Calculated properties

| compound | symmetry | case | theory | remark | result |
|---|---|---|---|---|---|
| substitutional Cl at the O site in a-InGaZnO with In:Ga:Zn = 2:1:1 | - | at the position of a host O atom formerly bound to In (2.02 Å), In (2.06 Å) and In (2.12 Å) | HISS | a learned potential made the glass; not checked against measurements; one site in one model | reaction energy for filling the oxygen vacancy with ½Cl2 (charge state 0 → +1, Fermi level at the CBM, negative if favorable) -0.84 eV |
| amorphous InGaZnO4 of low density (5.53 g/cm³) | - | O atom (bonded to 1 In, 1 Ga and 1 Zn; to 2 In, 1 Ga and 1 Zn without the defect; 3.47 Å from the defect) at an O vacancy holding two H (charge 0; as two H on metals; the missing O was bonded to 3 In and 1 Ga; nearest metals Ga at 1.9 Å, In at 2.3 Å, In at 2.4 Å, In at 2.8 Å and Zn at 3.3 Å) | r²SCAN | such values missed their lab check; a learned potential made the glass; includes a lasting rearrangement of the glass | ¹⁷O C_Q 3.51 MHz; electric field gradient asymmetry parameter 0.67 |
| intermediate of the gas-phase ligand exchange Ni(Me-amd)2 + SiH2Cl2 → Ni(Me-amd)Cl + SiH2ClN(C(CH3)(NCH3))(CH3) | - | singlet, with both the old and the new bonds; Me-amd: N,N'-dimethylacetamidinate | ωB97X-D3(BJ) | spin-contaminated | r(Ni–N) of the scissile bond 1.94 Å; Mayer bond order for the nickel–nitrogen bond that undergoes cleavage in the reaction 0.57; r(Si–Cl) of the scissile bond 2.32 Å; Mayer bond order for the silicon–chlorine bond that undergoes cleavage in the reaction 0.75; d(Ni–Cl) for the bond formed by the reaction 2.62 Å; Mayer bond order for the nickel–chlorine bond established in the course of the reaction 0.19 |
| deprotonation of [Au(C3H3O4)(H2O)3]²⁺ in water to give [Au(C3H3O4)(OH)(H2O)2]⁺ and H⁺ | - | ligand, in any protonation state: malonate | ωB97M-V/SMD//B3LYP-D4 with no outer waters and a literature proton hydration energy | this method missed its lab check; the method's mean absolute error on like measurements is 4.1 log units | −log Ka at 25 °C -13.6; standard reaction Gibbs energy at 25 °C -77.4 kJ mol⁻¹ |
| bare Cu(111) slab | - | Al atom (bonded to C and 2 Cl, and to 3 Cu of the surface) of intact adsorbed AlMeCl2, 1.14 nm⁻² coverage | r2SCAN+rVV10 | - | Al-C bond distance 1.95 Å; Al-Cl bond distance 2.23 Å; minimum Al–Cu bond distance to the substrate 2.48 Å; longest Al–Cu(surf) bond length 2.71 Å; height along the surface normal, measured from the adsorbate-free slab's topmost heavy atom 2.2 Å |
| (10-10) surface of AlN with one NH2 group bound to each outermost aluminum atom and one hydrogen atom to each outermost nitrogen atom | - | surface N atom (bonded to 3 Al, and to Mg of the adsorbate; 1.7 Å below the adsorbate-free surface's top heavy atom) beside the adsorbed product of the step N-H* + MgCp2 → N-Mg(C5H5)* + CpH, 1.08 nm⁻² coverage | HSE06 ΔSCF on r2SCAN+rVV10 geometries | its lab check passed, but had no case like this; the product may have lower forms | EB(N 1s) (adsorbate-free surface E_vac = 0, calibrated to one experimental line) 400.60 eV; ΔEB(N 1s) relative to the substrate line -0.33 eV |
| amorphous oxide with a metal composition of In:Ga:Zn = 1:2:1 | - | O atom (neighbours Ga at 1.82 Å (which has 4 O), Ga at 1.95 Å (5 O), Ga at 1.98 Å (5 O)), no defects, quench #8, broadening = 1 eV, energy calibrated to expt. ZnO peak | r2SCAN with a full core hole | not checked against measurements; a learned potential made the glass | cross section at the 1st of 4 maxima in the O K-edge NEXAFS spectrum 1.12 Mb; maximum cross-section σ_max of O K-edge absorption peak 2 of 4 0.91 Mb; O K-edge NEXAFS cross section at the 3rd of 4 maxima 0.85 Mb; peak absorption cross section σ_peak at the oxygen K edge (4th peak out of 4) 0.36 Mb |
| bare ruthenium (0001) substrate | - | band of the W-F stretch of F bonded to Ru and W (mixed with the skeletal bend at W bonded to five F and three Ru; the lower in wavenumber of 2 such; one mode per cell) at the reacting site before the step WF5* → WF4* + F* (earlier: WF6 dissociates at its bond to F), slab model with a cell area of 1.0 nm² | PBEsol | such values missed their lab check in r2SCAN+rVV10 | vibrational frequency in the harmonic approximation 359 cm-1 |
| amorphous oxide with a metal composition of In:Ga:Zn = 1:4:1 | - | Ga atom (with a share of the trapped electrons; neighbours O at 1.96, 1.96 and 1.96 Å; nearest metal In at 2.67 Å; 1.53 Å from the defect) at an O vacancy with one H 2.0 Å away (charge -1; as H on metal; the missing O was bonded to 1 In and 2 Ga; the metals nearest to the vacant site are Ga at 1.5 Å, In at 1.6 Å, Ga at 2.3 Å, Ga at 3.3 Å and Zn at 3.6 Å) | HSE06 on r2SCAN geometries | such values missed their lab check; a learned potential made the glass; metals trap two of the electrons, and in HSE06 such forms are almost never as stable as charge +1 | ⁷¹Ga quadrupole coupling C_Q (eQV_zz/h) -17.5 MHz; electric field gradient asymmetry parameter 0.32 |
| cubic nickel monoaluminide | Pm-3m, no. 221 | randomly distributed In_Al substitutional defects, 12% of Al sites, equivalent to 6.1 per 100 total lattice sites | PBEsol | - | root-mean-square displacement of atoms from their ideal lattice positions 0.09 Å; largest eigenvalue of the strain tensor relative to the volume-matched perfect crystal, in any cell, accurate to within 2 points 0.5 % |
| 4H-silicon carbide | P6_3mc, no. 186 | complex formed by boron at the silicon position and magnesium at the silicon position (B(Si)–Mg(Si)), 4H polytype, charge 0, C1 symmetry, local vibrational mode: the highest of 3, mostly of atoms other than the defect's B, in a phonon gap | RPBE at r2SCAN's lattice | its lab check passed, but had no case like this; the ground state's spin is unsure | vibrational frequency in the harmonic approximation 708 cm-1 |
| substitution of C3H4N2 for H2O in aqueous [Ru(C3H4N2)(H2O)5]²⁺ to form [Ru(C3H4N2)2(H2O)4]²⁺ | - | ligand, in any protonation state: pyrazole | PBE0-D3(BJ)/SMD//B3LYP-D4 with no outer waters | the same calculation in ωB97M-V/SMD missed its lab check; the method's mean absolute error on like measurements is 10.0 log units | log₁₀ K_bind (25 °C) 9.4 |
| bare Mo(110) | - | band of the antisymmetric Mo-N stretch of NH2 bonded to two Mo (one mode per cell) at the reacting site before the step NH2* → NH* + H* (earlier: NH2 is adsorbed alone), 1.1 nm² cell | PBEsol | such values missed their lab check in r2SCAN+rVV10 | vibrational frequency in the harmonic approximation 344 cm-1 |
| prereactive complex in the gas-phase abstraction reaction of IrH(CO)4 with NH2 forming Ir(CO)4 and NH3 | - | spin-1/2 state | ωB97X-D3(BJ) | - | r(Ir–H) of the scissile bond 1.62 Å; Mayer bond order for the iridium–hydrogen bond that undergoes cleavage in the reaction 0.76; d(N–H) for the bond formed by the reaction 4.53 Å; Mayer bond order for the nitrogen–hydrogen bond established in the course of the reaction 0.00 |
| 1T-hafnium disulfide | - | rhenium at the hafnium position (Re(Hf)) | r2SCAN+rVV10 | the spin is unsure | μ_Re in the PAW sphere at defect charge state q = +1 1.72 Bohr magnetons; μ_Re in the PAW sphere at defect charge state q = 0 2.27 Bohr magnetons; μ_Re in the PAW sphere at defect charge state q = -1 1.64 Bohr magnetons; μ_Re in the PAW sphere at defect charge state q = -2 1.03 Bohr magnetons |
| gas-phase reaction of the iridium amidinate complex Ir(Me-amd)(CO)2 with atomic hydrogen to form Ir(CH3NC(CH2)NCH3)(CO)2 and H2 | - | Me-amd: N,N'-dimethylacetamidinate | PW6B95-D3(BJ)//ωB97X-D3(BJ) | the same calculation in ωB97M-V missed its lab check on transition metals' reaction enthalpies | ΔH of reaction at 298 K -37.2 kJ mol⁻¹ |
| wurtzite gallium nitride | P6_3mc, no. 186 | complex formed by beryllium at the gallium position and phosphorus at the nitrogen position (Be(Ga)–P(N)), charge 0, Cs symmetry, atom: the defect's Be, with 3 N and 1 P as neighbours | r²SCAN | - | Einstein wavenumber ν̃_E in the stiffest direction with the remaining atoms held fixed 594 cm-1; second-highest vibrational wavenumber from the single-atom partial Hessian (all other atoms frozen) 583 cm-1; Einstein-oscillator wavenumber ν̃_E for one atom vibrating along its axis of smallest force constant in an otherwise rigid lattice 547 cm-1 |
| VN | P-6m2 | Fe migration by the vacancy mechanism, on V's site, paired with a vacancy of V | PBEsol on r2SCAN geometries | not checked against measurements | solute–vacancy binding energy (positive = attractive) 0.02 eV |
| the reaction SiH3N(CH3)2* → N(CH3)2* + SiH3* on Si-terminated IrSi(011) (axes b < a < c) precovered with 7.6 Cl per nm² | - | 1.57 nm² cell | harmonic transition-state theory on rev-vdW-DF2 | this method missed its lab check on clean surfaces' barriers; the layer rearranges into a higher form than its reference, and a lower one may exist; may be too fast, as any rise to the separated fragments isn't counted | log₁₀ of the reaction probability per gas-surface collision at 300 °C, without blocking by the layer -19.1 |
| amorphous Ga2O3 | - | O atom (bonded to 3 Ga; to 4 Ga without the defect; 2.90 Å from the defect) at an O vacancy (charge +2; the missing O was bonded to 4 Ga; nearest metals Ga at 2.0 Å, Ga at 2.1 Å, Ga at 2.5 Å, Ga at 2.7 Å and Ga at 3.1 Å) | HSE06 on r2SCAN geometries | such values missed their lab check; a learned potential made the glass | ¹⁷O C_Q 5.51 MHz |
| reactant complex (RC) for the ligand-exchange reaction ReCl5 + Zn(C2H5)2 → Re(C2H5)Cl4 + Zn(C2H5)Cl in the gas phase | - | triplet spin state | PW6B95-D3(BJ)//ωB97X-D3(BJ) | not checked against measurements; strong spin-orbit coupling is left out | relative enthalpy ΔH at 298 K (isolated reactants taken as zero) -28.0 kJ mol⁻¹ |
| Ta at the coincidence interface of Cu(111) with two sheets of graphene | - | one solute atom per 0.66 nm², matched at 12:13 surface cells, rotated by 16.1°, graphene strained by -1.5% and -1.5% | RPBE+D4 | not checked against measurements; an idealized interface, with no sites tried inside the graphene | segregation energy at the preferred site with respect to the substitutional position in bulk Cu (negative = exothermic) -0.19 eV |
| one Pt atom adsorbed on 6% biaxially tensile-strained free-standing pristine monolayer 1H-WSe2 | - | - | r2SCAN+rVV10 | not checked against measurements | activation energy for penetration of the sheet from its lowest-energy site 1.30 eV |
| amorphous In-Zn oxide (In:Zn = 1:1) | - | O atom (bonded to 3 In and 2 Zn; 3.31 Å from the defect) at an O vacancy holding one H (charge +1; as H on metal; the missing O was bonded to 3 In; nearest metals In at 1.9 Å, In at 2.3 Å, In at 2.6 Å, Zn at 3.3 Å and Zn at 3.3 Å) | LAK on r2SCAN geometries | such values missed their lab check; a learned potential made the glass; includes a lasting rearrangement of the glass; the sign means little, as η is near 1 | ¹⁷O C_Q -0.84 MHz |
| m-zirconia | - | complex formed by nitrogen at the oxygen position and titanium at the zirconium position (N(O)–Ti(Zr)), lowest-energy structure taken separately for each charge | r²SCAN | the supercell may bias an open shell's anisotropy; not checked against measurements | minimum principal component of the elastic dipole tensor, charge state +2, Fermi level at the valence band maximum (positive for expansion) -6.4 eV; intermediate principal double-force moment of the defect (elastic dipole, positive = expansive), charge +2, Fermi level at the top of the valence band -4.9 eV; highest principal component of the elastic dipole tensor, P_max (charge state +2, Fermi level at the valence band maximum, positive for expansion of the host) 1.1 eV |
| H-covered Si(111) | - | reaction Si3H8(g) + H* → Si2H5* + SiH4(g) (exchange with a surface group; the molecule's Si atom gives one of its own H atoms to the leaving group, and takes the surface's) at a surface Si atom, 1.15 nm² cell | transition-state theory on rev-vdW-DF2//r2SCAN+rVV10 | not checked against measurements | log10 of the gas-surface reaction rate per available site (s⁻¹) at a reactant partial pressure of 1 Torr and 400 °C -8.2; log10 of the gas-surface reaction rate per available site (s⁻¹) at a reactant partial pressure of 1 Torr and 600 °C -5.9; log10 of the gas-surface reaction rate per available site (s⁻¹) at a reactant partial pressure of 1 Torr and 800 °C -4.5; log10 of the gas-surface reaction rate per available site (s⁻¹) at a reactant partial pressure of 1 Torr and 1000 °C -3.4; log_10 k(400 °C) for barrier crossing by the adsorbed reactant (k in s⁻¹) 0.4; log_10 k(600 °C) for barrier crossing by the adsorbed reactant (k in s⁻¹) 3.0 |
| hexagonal La2O3 | P-3m1 | Hf on La's site next to Sr on La's site, charge +1, spin 1/2, about C1 symmetry, nucleus: La with 7 O at 2.34 to 2.80 Å, 2.8 Å from the atom with the most spin | r2SCAN on HSE06 geometries | a lower, rearranged state exists; the isotropic part lacks core polarization | ¹³⁹La Fermi contact hyperfine coupling -21.6 MHz; b(¹³⁹La) (A∥ = a_iso + 2b) -1.30 MHz |
| amorphous In-Ga oxide (In:Ga = 1:5) | - | O atom (bonded to 1 In and 2 Ga; 3.73 Å from the defect) at interstitial H (charge -1; as a hydroxyl; nearest metals Ga at 2.5 Å, Ga at 2.6 Å, Ga at 2.8 Å, Ga at 3.0 Å and Ga at 3.2 Å) | r²SCAN | not checked against measurements; a learned potential made the glass; metals trap two of the electrons, and in HSE06 such forms are almost never as stable as charge +1; includes a lasting rearrangement of the glass; without the cell's charged background, about 0.2 eV higher per unit of positive charge; with the core hole its sign may differ | initial-state contribution to the O 1s binding energy shift from the average over O atoms in the defect-free film -0.47 eV; initial-state O 1s core-level shift (CLS) from the same atom's binding energy in the pristine structure -0.13 eV |
| amorphous indium gallium oxide with an atomic In:Ga ratio of 2:1 | - | O atom (bonded to 3 In; 3.93 Å from the defect) at an O vacancy holding one H (charge +1; as H on metal; the missing O was bonded to 1 In and 2 Ga; nearest metals Ga at 1.9 Å, Ga at 2.5 Å, In at 2.6 Å, In at 2.9 Å and Ga at 3.6 Å) | LAK on r2SCAN geometries | such values missed their lab check; a learned potential made the glass | ¹⁷O C_Q 3.80 MHz |
| monoclinic hafnium oxide | P2_1/c, no. 14 | complex formed by scandium at the hafnium position and an oxygen-site vacancy (Sc(Hf)–V(O)), charge +2, spin 1/2, on the O site with 3 Hf at a mean 2.08 Å, about C1 symmetry, nucleus: O with 2 Hf at 2.04 to 2.16 Å and 1 Sc at 2.10 Å, 2.53 Å from the atom with the most spin | HSE06 | - | PAW-sphere p spin population of the atom 0.095 electrons |
| amorphous oxide with a metal composition of In:Ga:Zn = 4:2:3 | - | Zn atom (bonded to 3 O; to 4 O without the defect; 1.83 Å from the defect) at an O vacancy (charge 0; the missing O was bonded to 2 In and 2 Zn; nearest metals Zn at 1.8 Å, In at 1.9 Å, Zn at 2.1 Å, In at 2.4 Å and Ga at 3.4 Å) | HSE06 on r2SCAN geometries | such values missed their lab check; a learned potential made the glass | ⁶⁷Zn quadrupole coupling constant (C_Q) -14.3 MHz |
| P on Si's site with added H near the interface of nitrided SiO2 on 4H-SiC(11-20) | - | distance 2.2 Å from interface 1 into 4H-SiC | HISS | one site in one model; shallow levels aren't counted; its depth differs with its charge | favored charge state with the Fermi energy at the 4H-SiC VBM 2 e; thermodynamically stable charge state with the Fermi level at the 4H-SiC CBM 0.00 e |